DFT results

Formula & Space group & Case & Method & Remark & Result \\
\hline
TaLiO$_3$ & R3c & LiNbO$_3$-type phase, stretched in the [10$\bar{1}$0] direction under uniaxial stress conditions & r2SCAN & - & distance between the Li-O neighbours that the load stretches most (at 9.5% tensile strain) 2.397 Å; distance between the Li-O neighbours that the load stretches most (at 10% tensile strain) 2.463 Å \\
NbLiO$_3$ & R3c & LiNbO$_3$-type phase, stretched in the [0001] direction under uniaxial stress conditions & r2SCAN & past the first instability in r2SCAN & distance between the Li-O neighbours that the load stretches most (at 12.5% tensile strain) 2.326 Å; distance between the Li-O neighbours that the load stretches most (at 15% tensile strain) 2.391 Å; distance between the Li-O neighbours that the load stretches most (at 17.5% tensile strain) 2.468 Å; distance between the Li-O neighbours that the load stretches most (at 20% tensile strain) 2.570 Å; distance between the Li-O neighbours that the load stretches most (at 22.5% tensile strain) 2.688 Å; distance between the Li-O neighbours that the load stretches most (at 25% tensile strain) 2.787 Å \\